According to PBEsol on rescaled r²SCAN geometries, F bound to the B vacancy in TaB2 (tantalum boride) [P6/mmm, no. 191] (remark: not checked against measurements; the real crystal is probably full of vacancies, unlike this ideal one) has a log10 of the vacancy concentration per host atom required to trap 50% of the F at 100 °C of -26.3, a log10 of the vacancy concentration per host atom required to trap 50% of the F at 400 °C of -14.9 and a log10 of the vacancy concentration per host atom required to trap 50% of the F at 800 °C of -9.6.

According to r²SCAN+rVV10 on rescaled r²SCAN geometries, F bound to the N vacancy in Ti2AlN (titanium aluminum nitride) [P6_3/mmc, no. 194] (remark: not checked against measurements) has a log10 of the vacancy concentration per host atom required to trap 50% of the F at 100 °C of -15.8, a log10 of the vacancy concentration per host atom required to trap 50% of the F at 400 °C of -8.9 and a log10 of the vacancy concentration per host atom required to trap 50% of the F at 800 °C of -5.7.